## Hg3ZnSe4 in I-42m, Co at an interstitial site (Co_i)
r²SCAN+rVV10 results
E_bind (single Co interstitial): -1.74 eV
relaxation volume of one Co interstitial: 15.0 Å³
M_tot(host cell + one Co atom) − M_tot(host cell): 1.96 μ_B

## BaNb7O9 in P4/mmm, Co at an interstitial site (Co_i)
DFT-r2SCAN results
E_bind (single Co interstitial): -3.15 eV
relaxation volume of one Co interstitial: 7.7 Å³
M_tot(host cell + one Co atom) − M_tot(host cell): 2.32 μ_B

## HfZr2N in Cmc2_1, Co at an interstitial site (Co_i)
DFT-r2SCAN results
E_bind (single Co interstitial): -0.92 eV
relaxation volume of one Co interstitial: 13.3 Å³
M_tot(host cell + one Co atom) − M_tot(host cell): 0.00 μ_B

## Ti5VC5 in C2/m, Co at an interstitial site (Co_i)
DFT-r2SCAN results
E_bind (single Co interstitial): -2.83 eV
relaxation volume of one Co interstitial: 9.3 Å³
M_tot(host cell + one Co atom) − M_tot(host cell): 0.00 μ_B

## Hf2Se in P6_3/mmc, Co at an interstitial site (Co_i)
DFT-r2SCAN results
E_bind (single Co interstitial): -1.28 eV
relaxation volume of one Co interstitial: 17.1 Å³
M_tot(host cell + one Co atom) − M_tot(host cell): 0.00 μ_B

## HgZn2O3 in Fdd2, interstitial Co
DFT-r2SCAN results
E_bind (single Co interstitial): -0.60 eV
relaxation volume of one Co interstitial: 15.8 Å³
M_tot(host cell + one Co atom) − M_tot(host cell): 2.78 μ_B

## ScHf3N4 in Pm-3m, interstitial Co
DFT-r2SCAN results
E_bind (single Co interstitial): -6.31 eV
relaxation volume of one Co interstitial: 15.7 Å³
M_tot(host cell + one Co atom) − M_tot(host cell): 0.00 μ_B

## MgCd2Se2S in Cmc2_1, Co at an interstitial site (Co_i)
r²SCAN+rVV10 results
remark: may include the filling of a band
E_bind (single Co interstitial): -2.83 eV

## Ta2Ge in Pnma, Co at an interstitial site (Co_i)
DFT-r2SCAN results
E_bind (single Co interstitial): -2.24 eV
relaxation volume of one Co interstitial: 13.4 Å³
M_tot(host cell + one Co atom) − M_tot(host cell): 0.34 μ_B

## perovskite CaNbO3, Co at an interstitial site (Co_i)
DFT-PBEsol results
E_bind (single Co interstitial): -2.29 eV
relaxation volume of one Co interstitial: 5.0 Å³
M_tot(host cell + one Co atom) − M_tot(host cell): 0.00 μ_B

## Fe5GeB2 in I4/mcm, interstitial Co
DFT-r2SCAN results
remark: with the framework broken
E_bind (single Co interstitial): -2.00 eV

## Ba4(CN2)N2 in Pnma, Co at an interstitial site (Co_i)
DFT-r2SCAN results
E_bind (single Co interstitial): -1.32 eV
relaxation volume of one Co interstitial: 25.2 Å³
M_tot(host cell + one Co atom) − M_tot(host cell): 1 μ_B

## Ba4HfO6 in R-3c, Co at an interstitial site (Co_i)
DFT-r2SCAN results
E_bind (single Co interstitial): -2.84 eV
relaxation volume of one Co interstitial: 23.8 Å³
M_tot(host cell + one Co atom) − M_tot(host cell): 1 μ_B

## Ti3N2 in R-3c, Co at an interstitial site (Co_i)
DFT-r2SCAN results
E_bind (single Co interstitial): -3.38 eV
relaxation volume of one Co interstitial: 11.4 Å³
M_tot(host cell + one Co atom) − M_tot(host cell): 0.00 μ_B

## Zr6As2O in C2/m, interstitial Co
DFT-r2SCAN results
E_bind (single Co interstitial): -1.12 eV
relaxation volume of one Co interstitial: 14.6 Å³
M_tot(host cell + one Co atom) − M_tot(host cell): 0.00 μ_B

## Ta2NbC2 in C2/c, interstitial Co
DFT-r2SCAN results
E_bind (single Co interstitial): -2.85 eV
relaxation volume of one Co interstitial: 12.1 Å³
M_tot(host cell + one Co atom) − M_tot(host cell): 0.00 μ_B

## Zr4N3 in C2/m, Co at an interstitial site (Co_i)
DFT-r2SCAN results
E_bind (single Co interstitial): -1.86 eV
relaxation volume of one Co interstitial: 10.8 Å³
M_tot(host cell + one Co atom) − M_tot(host cell): 0.00 μ_B

## ZrTi4N in C2/c, Co at an interstitial site (Co_i)
DFT-r2SCAN results
E_bind (single Co interstitial): -0.90 eV
relaxation volume of one Co interstitial: 13.2 Å³
M_tot(host cell + one Co atom) − M_tot(host cell): 0.00 μ_B

## rock-salt CdO, Co at an interstitial site (Co_i)
DFT-r2SCAN results
E_bind (single Co interstitial): -3.11 eV
relaxation volume of one Co interstitial: 23.8 Å³
M_tot(host cell + one Co atom) − M_tot(host cell): 2.97 μ_B

## AlTaO4 in C2/m, interstitial Co
DFT-r2SCAN results
remark: with a doubt in its output
E_bind (single Co interstitial): -3.33 eV

## Nb3Te in Pm-3n, interstitial Co
DFT-r2SCAN results
E_bind (single Co interstitial): -3.27 eV
relaxation volume of one Co interstitial: 18.2 Å³
M_tot(host cell + one Co atom) − M_tot(host cell): 0.00 μ_B

## pyrite-type PtN2, Co at an interstitial site (Co_i)
DFT-r2SCAN results
E_bind (single Co interstitial): -8.80 eV
relaxation volume of one Co interstitial: 19.5 Å³
M_tot(host cell + one Co atom) − M_tot(host cell): 1 μ_B

## Zn2Sn2Sb3P in C2, interstitial Co
r²SCAN+rVV10 results
E_bind (single Co interstitial): -1.95 eV
relaxation volume of one Co interstitial: 6.9 Å³
M_tot(host cell + one Co atom) − M_tot(host cell): 1 μ_B

## WRh5 in Cmmm, Co at an interstitial site (Co_i)
DFT-r2SCAN results
E_bind (single Co interstitial): -4.08 eV
relaxation volume of one Co interstitial: 19.4 Å³
M_tot(host cell + one Co atom) − M_tot(host cell): 1.75 μ_B

## Ti2Ge3Si in Pmma, Co at an interstitial site (Co_i)
DFT-r2SCAN results
E_bind (single Co interstitial): -0.36 eV
relaxation volume of one Co interstitial: 12.4 Å³
M_tot(host cell + one Co atom) − M_tot(host cell): 0.00 μ_B

## monoclinic CoGe, Co self-interstitial (Co_i)
DFT-r2SCAN results
E_bind (single Co interstitial): -0.58 eV
relaxation volume of one Co interstitial: 7.2 Å³
M_tot(host cell + one Co atom) − M_tot(host cell): 2.35 μ_B

## Zn2TeSe in P-4m2, interstitial Co
r²SCAN+rVV10 results
remark: may include the filling of a band
E_bind (single Co interstitial): -2.87 eV

## Ti4GaN2 in Cmcm, Co at an interstitial site (Co_i)
DFT-r2SCAN results
E_bind (single Co interstitial): -2.90 eV
relaxation volume of one Co interstitial: 13.0 Å³
M_tot(host cell + one Co atom) − M_tot(host cell): 0.00 μ_B

## V4GaC3 in P6_3/mmc, Co at an interstitial site (Co_i)
DFT-r2SCAN results
E_bind (single Co interstitial): -2.22 eV
relaxation volume of one Co interstitial: 9.3 Å³
M_tot(host cell + one Co atom) − M_tot(host cell): 0.49 μ_B